Relaxed structures from a DFT study of a Si vacancy near the interface of Al2O3 on Si(001)

They can include metastable forms and reference structures, such as a clean host or a free molecule. Learned potentials proposed many of the starting structures, and made any amorphous part.

A periodic cell (Al54H4O93Si103, charge -4), relaxed in r2SCAN:
254
Lattice="10.8885 0 0 0 10.8885 0 0.0498 0.3116 31.9149" pbc="T T T"
O 4.072 7.107 0.107
Si 0.268 5.329 0.545
Si 6.034 10.459 0.528
Si 8.39 2.59 0.587
Si 5.14 5.938 0.571
Si 10.73 0.449 0.733
Si 2.593 3.238 0.712
Si 3.083 8.273 0.733
Si 7.77 8.799 0.684
Si 1.413 7.001 1.842
Si 6.896 1.358 1.889
Si 9.599 4.184 1.894
Si 6.834 6.999 1.876
Si 9.538 9.726 1.932
Si 1.468 1.588 1.978
Si 4.129 4.371 2.024
Si 4.337 9.71 2.025
Si 5.531 2.858 3.202
Si 8.238 5.612 3.197
Si 0.086 8.36 3.243
Si 2.875 0.194 3.278
Si 8.257 0.171 3.405
Si 0.043 2.888 3.362
Si 2.74 5.708 3.361
Si 5.569 8.301 3.415
Si 6.881 4.239 4.584
Si 9.592 6.987 4.604
Si 1.469 9.727 4.643
Si 4.178 1.566 4.674
Si 1.417 4.282 4.69
Si 4.122 7.026 4.749
Si 9.637 1.522 4.761
Si 6.912 9.678 4.751
Si 2.765 2.895 6.038
Si 8.211 2.903 6.025
Si 5.505 5.582 5.994
Si 0.058 5.659 6.027
Si 0.192 0.219 6.103
Si 5.51 0.156 6.055
Si 8.286 8.317 6.062
Si 2.842 8.457 6.114
Si 6.833 1.56 7.407
Si 4.181 4.21 7.376
Si 9.57 4.276 7.37
Si 6.868 6.943 7.372
Si 1.435 7.038 7.391
Si 9.671 9.705 7.386
Si 1.612 1.49 7.57
Si 4.104 9.895 7.566
Si 8.235 0.151 8.706
Si 0.054 2.874 8.679
Si 2.788 5.593 8.693
Si 5.493 8.344 8.683
Si 5.274 2.67 8.806
Si 8.191 5.577 8.755
Si 0.152 8.43 8.802
Si 3.418 0.856 9.365
Si 6.767 4.134 9.998
Si 1.401 4.225 10.05
Si 9.594 7.015 10.037
Si 1.595 9.887 10.023
Si 9.591 1.511 10.091
Si 4.143 6.96 10.068
Si 6.854 9.684 10.075
Si 5.345 0.259 11.127
Si 2.745 2.642 11.155
Si 8.135 2.827 11.414
Si 0.036 5.62 11.36
Si 5.518 5.555 11.401
Si 2.748 8.335 11.394
Si 8.21 8.312 11.43
Si 0.058 10.997 11.45
Si 4.104 4.049 12.553
Si 4.227 9.71 12.605
Si 6.75 1.394 12.732
Si 9.521 4.264 12.678
Si 1.401 1.53 12.763
Si 1.393 6.932 12.753
Si 6.886 6.931 12.819
Si 9.522 9.676 12.837
Si 2.83 5.445 13.913
Si 10.833 2.917 14.037
Si 2.851 10.973 14.005
Si 5.434 2.816 14.082
Si 5.506 8.404 14.064
Si 8.111 0.139 14.244
Si 8.257 5.546 14.203
Si 10.875 8.26 14.155
Si 4.136 6.917 15.205
Si 1.438 4.183 15.325
Si 1.447 9.653 15.349
Si 4.098 1.448 15.52
Si 9.483 1.634 15.513
Si 6.795 4.157 15.49
Si 9.578 6.92 15.677
Si 6.752 9.646 15.696
Si 0.484 0.606 16.378
Si 2.166 2.281 16.522
Si 5.669 5.869 16.611
Si 2.665 8.091 16.577
Si 0.513 5.787 16.723
Si 7.93 2.706 17.005
Si 7.935 8.062 17.027
Si 5.573 0.393 17.053
O 1.569 6.988 17.212
O 6.813 6.858 17.357
O 6.939 1.359 17.522
H 4.859 5.336 17.731
H 0.214 0.348 17.84
O 3.58 8.678 17.777
O 2.188 2.358 18.215
O 0.42 5.019 18.196
O 8.462 8.71 18.431
O 8.235 3.322 18.466
O 5.188 0.356 18.744
Al 1.592 0.842 19.205
Al 1.086 3.61 19.192
O 1.527 10.008 19.315
Al 6.993 0.884 19.369
Al 3.695 8.285 19.437
O 8.762 0.599 19.605
O 2.525 4.67 19.56
O 5.399 7.628 19.619
O 0.344 2.052 19.682
Al 1.161 6.041 19.678
O 5.465 4.678 19.835
O 7.928 5.611 19.853
Al 8.629 9.632 19.927
Al 6.269 6.175 19.961
O 2.242 7.461 20.027
Al 7.588 3.772 20.102
O 10.688 7.197 20.079
O 6.567 2.273 20.331
Al 4.415 0.21 20.391
Al 0.854 8.763 20.351
O 6.899 10.177 20.374
O 2.87 1.054 20.479
Al 3.921 4.42 20.542
Al 9.82 1.607 20.6
O 0.321 4.671 20.571
Al 9.117 6.637 20.679
O 4.256 9.405 20.71
O 10.161 9.614 20.806
Al 5.993 8.72 20.971
O 9.056 3.141 21.147
O 8.078 8.1 21.098
O 4.126 3.035 21.621
O 6.116 6.596 21.763
O 5.186 0.73 21.934
O 10.591 0.933 22.036
Al 2.81 1.884 22.033
O 3.415 5.484 21.984
Al 5.841 2.491 22.057
O 6.92 4.044 22.064
Al 10.43 4.434 22.11
O 1.368 9.204 22.122
O 9.087 5.697 22.221
O 1.524 3.09 22.381
Al 10.639 10.037 22.505
Al 4.659 6.457 22.724
O 6.19 9.125 22.747
O 7.358 1.657 22.908
Al 8.319 3.112 22.949
Al 2.176 4.63 22.947
Al 8.212 8.432 22.884
Al 6.651 10.92 22.881
O 0.721 5.59 23.057
Al 7.222 5.572 23.076
O 9.997 8.298 23.191
O 8.335 10.204 23.249
O 2.177 0.878 23.329
O 3.976 7.944 23.268
O 10.065 3.172 23.428
Al 2.426 8.759 23.407
Al 0.43 1.818 23.487
Al 10.907 6.977 23.942
O 5.294 2.729 23.976
O 5.483 5.571 23.979
O 7.651 7.143 23.958
O 10.74 10.821 24.239
O 7.956 4.347 24.302
Al 4.981 9.169 24.274
O 2.996 4.115 24.405
O 5.726 10.825 24.499
O 1.465 7.832 24.575
Al 4.747 4.207 24.701
O 3.198 9.745 24.73
Al 9.122 10.491 24.829
Al 2.141 0.452 25.089
Al 5.077 1.423 25.099
O 1.046 2.069 25.282
O 10.246 6.155 25.357
Al 8.872 5.052 25.592
Al 7.399 7.674 25.647
O 5.709 8.283 25.649
O 3.445 1.576 25.713
O 8.541 9.053 25.695
Al 2.312 3.181 25.858
O 8.541 0.622 26.171
Al 2.005 8.445 26.194
O 7.72 6.09 26.446
O 1.433 10.226 26.439
O 4.484 4.348 26.483
O 1.851 4.943 26.49
O 5.876 2.027 26.573
O 9.878 4.215 26.811
O 3.472 7.439 26.773
Al 0.29 5.739 26.911
Al 3.374 5.7 27.075
Al 7.36 1.386 27.189
O 0.801 7.522 27.169
Al 5.189 8.111 27.427
Al 8.223 9.758 27.361
Al 4.723 2.876 27.693
O 7.259 8.284 27.676
O 2.727 2.925 27.76
Al 0.421 10.853 27.777
O 9.931 9.721 27.939
Al 9.69 2.979 28.016
O 7.971 2.661 28.188
Al 7.624 6.584 28.177
O 7.057 10.893 28.213
O 10.611 1.509 28.348
O 5.661 6.546 28.272
O 4.704 9.444 28.369
O 9.453 6.878 28.514
Al 10.646 8.135 28.471
O 0.543 5.229 28.672
O 4.432 1.364 28.776
O 3.321 5.291 28.861
O 1.82 10.944 28.935
Al 2.701 1.554 28.969
O 5.609 3.794 28.958
Al 1.914 4.206 29
Al 5.463 10.762 29.152
O 7.977 5.227 29.295
Al 5.008 5.417 29.45
Al 7.288 3.645 29.56
Al 9.834 5.414 29.639
O 9.937 3.529 29.684
O 0.59 8.619 29.84
O 1.639 2.676 29.922
Al 10.837 2.071 30.247
Al 1.424 9.955 30.407
O 5.74 10.937 30.849
O 0.419 0.431 31.047
O 5.554 5.571 31.05
O 7.578 3.158 31.159
O 10.341 6.045 31.156
H 8.229 8.736 31.201
H 3.454 2.971 31.506
O 2.689 9.595 31.456
O 9.811 1.991 31.874
O 1.537 4.6 31.904

A periodic cell (Al54H4O93Si103, charge -4), relaxed in r2SCAN:
254
Lattice="10.8885 0 0 0 10.8885 0 0.0498 0.3116 31.9149" pbc="T T T"
O 4.123 7.075 0.064
Si 6.11 10.417 0.524
Si 8.424 2.536 0.586
Si 2.658 3.227 0.607
Si 0.253 5.305 0.557
Si 5.19 5.914 0.554
Si 7.812 8.74 0.634
Si 10.757 0.407 0.691
Si 3.128 8.25 0.662
Si 6.893 6.948 1.85
Si 1.46 6.961 1.777
Si 1.493 1.612 1.886
Si 9.542 9.682 1.893
Si 7.035 1.268 1.965
Si 9.704 4.031 1.961
Si 4.168 4.343 1.982
Si 4.373 9.683 1.966
Si 0.108 8.323 3.143
Si 2.88 0.175 3.16
Si 5.6 2.812 3.155
Si 8.305 5.54 3.16
Si 2.747 5.653 3.301
Si 5.596 8.275 3.351
Si 8.499 0.17 3.53
Si 0.054 2.616 3.492
Si 9.602 6.984 4.543
Si 1.278 9.893 4.488
Si 4.17 1.554 4.572
Si 7.001 4.127 4.57
Si 1.395 4.233 4.592
Si 4.124 7.002 4.647
Si 6.945 9.676 4.645
Si 10.364 0.785 5.321
Si 5.53 0.185 5.947
Si 2.773 2.902 5.947
Si 0.04 5.619 5.943
Si 5.547 5.563 5.904
Si 2.693 8.456 5.88
Si 8.441 2.696 5.952
Si 8.27 8.33 5.992
Si 1.211 1.535 7.104
Si 9.618 9.921 7.103
Si 6.868 1.587 7.319
Si 4.132 4.278 7.278
Si 9.532 4.279 7.313
Si 6.846 6.977 7.293
Si 1.382 7.058 7.269
Si 4.076 9.754 7.279
Si 10.891 8.492 8.547
Si 2.638 0.24 8.558
Si 8.224 0.177 8.634
Si 0.043 2.921 8.633
Si 2.763 5.668 8.619
Si 5.457 8.37 8.628
Si 5.46 2.932 8.655
Si 8.199 5.655 8.677
Si 4.053 1.551 9.945
Si 9.565 1.556 10.03
Si 1.396 4.292 9.983
Si 6.842 4.274 10.028
Si 4.13 6.99 10.02
Si 9.564 7.101 9.954
Si 1.372 9.742 10.005
Si 6.856 9.713 9.995
Si 5.489 0.23 11.289
Si 2.729 2.899 11.337
Si 0.031 5.704 11.29
Si 2.738 8.35 11.345
Si 0.024 0.194 11.421
Si 8.172 2.898 11.393
Si 5.53 5.657 11.399
Si 8.203 8.372 11.392
Si 9.525 4.362 12.646
Si 4.163 9.736 12.615
Si 4.147 4.224 12.656
Si 1.365 6.995 12.734
Si 6.803 1.533 12.79
Si 1.388 1.576 12.775
Si 6.898 7.012 12.82
Si 9.511 9.737 12.813
Si 2.795 5.57 13.948
Si 2.842 0.153 14
Si 10.823 3.005 13.991
Si 5.508 8.466 14.041
Si 5.434 2.898 14.132
Si 10.871 8.325 14.122
Si 8.12 0.211 14.236
Si 8.259 5.62 14.184
Si 4.143 7.004 15.214
Si 1.429 4.228 15.318
Si 1.453 9.702 15.327
Si 4.084 1.503 15.526
Si 9.481 1.719 15.478
Si 6.828 4.222 15.506
Si 9.589 6.986 15.649
Si 6.745 9.724 15.67
Si 0.464 0.645 16.333
Si 2.133 2.315 16.492
Si 5.687 5.941 16.594
Si 2.668 8.155 16.571
Si 0.513 5.845 16.702
Si 5.581 0.458 17.031
Si 7.946 2.748 17.007
Si 7.947 8.131 16.98
O 1.57 7.045 17.16
O 6.822 6.945 17.301
O 6.951 1.408 17.508
H 4.892 5.399 17.72
H 0.141 0.354 17.774
O 3.567 8.726 17.788
O 2.133 2.396 18.182
O 0.414 5.079 18.172
O 8.476 8.768 18.378
O 8.281 3.332 18.47
O 5.192 0.385 18.712
Al 1.567 0.856 19.181
Al 1.015 3.628 19.181
O 1.441 10.029 19.294
Al 6.988 0.888 19.366
Al 3.685 8.263 19.436
O 8.75 0.595 19.592
O 2.447 4.661 19.614
O 5.379 7.588 19.643
O 0.317 2.05 19.677
Al 1.113 6.043 19.711
O 5.362 4.68 19.839
O 7.886 5.581 19.87
Al 8.61 9.622 19.915
Al 6.222 6.126 20.045
O 2.209 7.466 20.003
Al 7.631 3.745 20.127
O 10.65 7.203 20.091
O 6.561 2.282 20.319
Al 0.815 8.771 20.348
O 6.884 10.164 20.334
Al 4.403 0.228 20.37
O 2.85 1.062 20.444
O 0.198 4.679 20.532
Al 9.808 1.577 20.61
Al 3.852 4.402 20.582
Al 9.097 6.593 20.705
O 4.242 9.419 20.667
O 10.12 9.602 20.815
Al 5.972 8.728 20.95
O 8.042 8.07 21.084
O 9.051 3.106 21.17
O 4.086 3.005 21.643
O 6.099 6.544 21.809
O 5.192 0.716 21.909
O 10.552 0.901 22.044
Al 2.728 1.886 22.011
O 3.378 5.459 22.027
Al 5.818 2.484 22.071
O 6.911 4.022 22.076
Al 10.431 4.387 22.128
O 1.329 9.169 22.12
O 9.066 5.659 22.247
O 1.463 3.117 22.352
Al 10.591 10.001 22.519
O 6.161 9.104 22.722
Al 4.638 6.416 22.761
O 7.345 1.632 22.906
Al 8.174 8.394 22.885
Al 6.636 10.898 22.875
Al 8.298 3.091 22.98
Al 2.155 4.605 23.008
Al 7.192 5.541 23.116
O 0.698 5.567 23.061
O 3.95 7.911 23.245
O 9.961 8.255 23.193
O 8.311 10.168 23.235
O 2.083 0.866 23.281
Al 2.392 8.705 23.399
Al 0.372 1.757 23.52
O 10.039 3.134 23.458
O 5.312 2.736 23.993
O 5.459 5.539 24.016
Al 10.866 6.936 23.961
O 7.608 7.125 23.983
O 10.686 10.784 24.244
O 7.935 4.321 24.338
Al 4.942 9.153 24.258
O 2.974 4.052 24.444
O 5.736 10.792 24.488
O 1.438 7.79 24.586
O 3.182 9.741 24.644
Al 4.724 4.188 24.768
Al 9.064 10.472 24.833
Al 2.131 0.386 25.042
Al 5.079 1.395 25.076
O 1.003 1.989 25.302
O 10.222 6.11 25.375
O 3.433 1.485 25.571
Al 8.836 5.046 25.631
Al 7.328 7.661 25.676
O 5.62 8.247 25.654
O 8.48 9.041 25.699
Al 2.279 3.091 25.887
O 8.503 0.619 26.166
Al 1.925 8.35 26.236
O 1.414 10.147 26.416
O 4.482 4.379 26.542
O 1.781 4.87 26.505
O 7.681 6.078 26.478
O 5.834 1.995 26.582
O 9.842 4.235 26.889
O 3.381 7.354 26.854
Al 0.269 5.664 26.963
Al 7.324 1.364 27.201
Al 3.255 5.588 27.188
O 0.697 7.466 27.183
Al 5.1 8.067 27.445
Al 8.18 9.731 27.37
O 2.835 2.762 27.606
Al 4.687 2.841 27.711
O 7.189 8.264 27.654
Al 0.404 10.834 27.736
O 9.901 9.707 27.936
Al 9.662 2.962 28.049
O 7.945 2.627 28.217
Al 7.548 6.577 28.21
O 7.025 10.865 28.215
O 5.612 6.531 28.334
O 10.569 1.476 28.351
O 4.663 9.411 28.401
Al 10.586 8.119 28.497
O 9.329 6.937 28.64
O 0.501 5.34 28.808
O 4.43 1.338 28.859
Al 2.684 1.599 28.91
O 1.804 10.967 28.889
O 5.577 3.757 28.982
O 3.24 5.226 29.014
Al 5.432 10.737 29.17
O 7.928 5.181 29.295
Al 4.973 5.366 29.481
Al 7.243 3.603 29.586
O 9.944 3.52 29.707
Al 1.741 4.513 29.748
Al 9.733 5.429 29.667
O 0.615 8.595 29.818
O 1.619 2.695 29.888
Al 10.838 2.016 30.195
Al 1.465 9.943 30.339
O 5.808 10.911 30.857
O 0.445 0.389 31.016
O 5.594 5.504 31.059
H 8.23 8.661 31.145
O 7.58 3.139 31.19
O 10.248 5.99 31.224
H 3.536 3.036 31.381
O 2.732 9.561 31.385
O 1.628 4.671 31.622
O 9.816 1.929 31.841

A periodic cell (Al54H4O93Si103, charge -4), relaxed in r2SCAN:
254
Lattice="10.8885 0 0 0 10.8885 0 0.0498 0.3116 31.9149" pbc="T T T"
O 1.426 4.282 0.003
O 4.004 7.125 0.105
Si 0.216 5.335 0.542
Si 5.962 10.469 0.528
Si 8.345 2.596 0.578
Si 5.073 5.961 0.576
Si 10.663 0.449 0.733
Si 2.536 3.252 0.739
Si 3.019 8.288 0.741
Si 7.688 8.812 0.693
Si 1.345 7.009 1.837
Si 6.827 1.38 1.876
Si 9.534 4.205 1.885
Si 6.75 7.031 1.911
Si 9.435 9.75 1.946
Si 1.406 1.582 1.971
Si 4.061 4.415 2.047
Si 4.27 9.721 2.037
Si 5.476 2.888 3.194
Si 8.171 5.629 3.196
Si 10.878 8.36 3.207
Si 2.804 0.197 3.283
Si 10.87 2.894 3.333
Si 8.102 0.163 3.437
Si 2.684 5.765 3.397
Si 5.486 8.333 3.462
Si 4.147 1.57 4.648
Si 6.817 4.275 4.593
Si 9.506 7.007 4.608
Si 1.386 9.684 4.595
Si 9.526 1.539 4.696
Si 1.351 4.299 4.668
Si 4.025 7.117 4.834
Si 6.723 9.738 4.872
Si 0.056 0.171 5.969
Si 2.732 2.899 5.974
Si 8.166 2.92 6.005
Si 5.452 5.641 6.002
Si 10.884 5.652 6.004
Si 8.174 8.334 6.063
Si 5.231 0.161 6.239
Si 2.75 8.606 6.221
Si 1.599 1.323 7.328
Si 6.828 1.518 7.347
Si 4.133 4.223 7.341
Si 1.408 7.004 7.331
Si 9.582 4.228 7.356
Si 6.76 7.021 7.431
Si 9.618 9.678 7.356
Si 3.363 10.46 8.075
Si 0.137 2.771 8.642
Si 8.23 0.143 8.696
Si 5.491 2.863 8.722
Si 2.796 5.612 8.684
Si 8.2 5.603 8.723
Si 0.082 8.326 8.731
Si 5.315 8.502 8.711
Si 4.141 1.28 9.832
Si 1.63 9.674 9.888
Si 1.456 4.178 10.005
Si 9.644 1.459 10.064
Si 6.888 4.195 10.071
Si 4.201 6.929 10.076
Si 9.601 6.958 10.055
Si 6.896 9.621 10.053
Si 5.569 0.165 11.339
Si 2.819 2.709 11.255
Si 0.091 5.566 11.35
Si 8.236 2.808 11.422
Si 5.58 5.568 11.441
Si 2.783 8.257 11.39
Si 8.266 8.294 11.446
Si 0.183 10.952 11.354
Si 4.195 4.079 12.624
Si 4.225 9.651 12.638
Si 9.581 4.255 12.697
Si 6.882 1.445 12.834
Si 1.464 1.472 12.755
Si 1.425 6.891 12.769
Si 9.629 9.662 12.802
Si 6.948 6.934 12.854
Si 2.862 5.435 13.944
Si 10.902 2.89 14.007
Si 2.898 10.954 14.019
Si 5.49 2.813 14.143
Si 0.04 8.236 14.147
Si 5.556 8.384 14.078
Si 8.311 5.541 14.212
Si 8.214 11.007 14.254
Si 4.18 6.905 15.216
Si 1.483 4.143 15.336
Si 1.501 9.627 15.348
Si 4.139 1.426 15.533
Si 9.549 1.633 15.507
Si 6.865 4.159 15.512
Si 9.623 6.917 15.677
Si 6.801 9.654 15.688
Si 0.536 0.573 16.373
Si 2.2 2.244 16.509
Si 5.726 5.872 16.61
Si 2.707 8.07 16.573
Si 0.549 5.777 16.701
Si 5.638 0.396 17.027
Si 7.994 2.699 16.998
Si 7.978 8.064 17.01
O 1.611 6.968 17.206
O 6.853 6.872 17.355
O 7.002 1.36 17.517
H 4.923 5.324 17.725
H 0.203 0.293 17.816
O 3.615 8.662 17.774
O 2.218 2.363 18.201
O 0.433 5.021 18.179
O 8.505 8.719 18.41
O 8.304 3.311 18.46
O 5.239 0.359 18.722
Al 1.623 0.835 19.174
Al 1.099 3.605 19.166
O 1.54 10.002 19.31
Al 7.027 0.881 19.359
Al 3.715 8.274 19.435
O 8.793 0.593 19.596
O 2.529 4.67 19.558
O 5.417 7.61 19.631
O 0.371 2.04 19.664
Al 1.172 6.037 19.667
O 5.46 4.676 19.829
O 7.942 5.595 19.849
Al 8.656 9.628 19.913
Al 6.282 6.155 19.983
O 2.257 7.457 20.024
Al 7.641 3.757 20.09
O 10.703 7.194 20.073
O 6.6 2.275 20.314
Al 0.87 8.758 20.346
Al 4.443 0.217 20.362
O 6.93 10.174 20.361
O 2.893 1.05 20.459
Al 3.925 4.415 20.537
Al 9.853 1.597 20.59
O 0.319 4.666 20.551
Al 9.135 6.625 20.672
O 4.28 9.413 20.686
O 10.177 9.606 20.806
Al 6.012 8.73 20.951
O 9.084 3.128 21.145
O 8.089 8.088 21.084
O 4.138 3.027 21.614
O 6.137 6.568 21.776
O 5.214 0.728 21.909
O 10.609 0.925 22.034
Al 2.819 1.877 22.015
Al 5.859 2.488 22.04
O 3.426 5.478 21.985
O 6.94 4.033 22.058
Al 10.444 4.423 22.098
O 1.381 9.196 22.119
O 9.102 5.688 22.216
O 1.533 3.087 22.367
Al 10.653 10.029 22.503
Al 4.672 6.448 22.725
O 6.201 9.118 22.732
O 7.372 1.651 22.905
Al 8.334 3.105 22.947
Al 2.186 4.623 22.941
Al 8.22 8.423 22.871
Al 6.663 10.916 22.871
O 0.731 5.582 23.048
Al 7.231 5.561 23.07
O 10.004 8.291 23.183
O 8.342 10.195 23.246
O 2.19 0.878 23.32
O 3.986 7.939 23.256
O 10.078 3.169 23.426
Al 2.432 8.745 23.405
Al 0.442 1.818 23.478
Al 10.911 6.967 23.932
O 5.3 2.722 23.97
O 5.489 5.564 23.987
O 7.661 7.136 23.95
O 10.749 10.807 24.239
O 7.963 4.34 24.299
Al 4.986 9.165 24.261
O 2.997 4.109 24.403
O 5.726 10.82 24.484
O 1.47 7.82 24.572
Al 4.749 4.197 24.698
O 3.199 9.737 24.726
Al 9.128 10.478 24.825
Al 2.142 0.445 25.08
Al 5.076 1.416 25.089
O 1.047 2.061 25.274
O 10.249 6.153 25.35
Al 8.872 5.054 25.586
Al 7.4 7.669 25.634
O 5.71 8.279 25.639
O 3.445 1.57 25.709
O 8.546 9.042 25.695
Al 2.312 3.174 25.852
O 8.535 0.607 26.169
Al 2.007 8.442 26.189
O 7.716 6.088 26.438
O 1.435 10.225 26.438
O 4.478 4.336 26.481
O 1.848 4.937 26.491
O 5.87 2.017 26.57
O 9.875 4.216 26.805
O 3.472 7.433 26.764
Al 0.288 5.74 26.906
Al 3.375 5.695 27.069
Al 7.354 1.377 27.183
O 0.801 7.521 27.168
Al 5.187 8.107 27.416
Al 8.217 9.755 27.356
Al 4.714 2.869 27.688
O 7.249 8.283 27.673
O 2.711 2.916 27.755
Al 0.412 10.856 27.766
O 9.927 9.72 27.936
Al 9.682 2.979 28.004
O 7.962 2.661 28.172
Al 7.613 6.583 28.167
O 7.05 10.891 28.217
O 10.603 1.513 28.336
O 5.651 6.541 28.267
O 4.693 9.442 28.353
O 9.444 6.875 28.499
Al 10.639 8.133 28.466
O 0.532 5.226 28.669
O 4.416 1.36 28.768
O 3.312 5.285 28.855
O 1.795 10.943 28.944
Al 2.685 1.549 28.969
O 5.596 3.792 28.958
Al 1.904 4.198 28.978
Al 5.445 10.759 29.142
O 7.96 5.229 29.289
Al 7.279 3.643 29.543
Al 4.997 5.417 29.451
Al 9.819 5.415 29.626
O 9.914 3.529 29.676
O 0.566 8.607 29.849
O 1.625 2.676 29.922
Al 10.816 2.077 30.244
Al 1.375 9.96 30.413
O 5.682 10.937 30.846
O 0.354 0.43 31.043
O 7.538 3.159 31.147
O 5.51 5.595 31.061
O 10.302 6.052 31.147
H 8.138 8.726 31.215
O 2.635 9.624 31.475
H 3.424 2.988 31.551
O 9.771 2.009 31.871
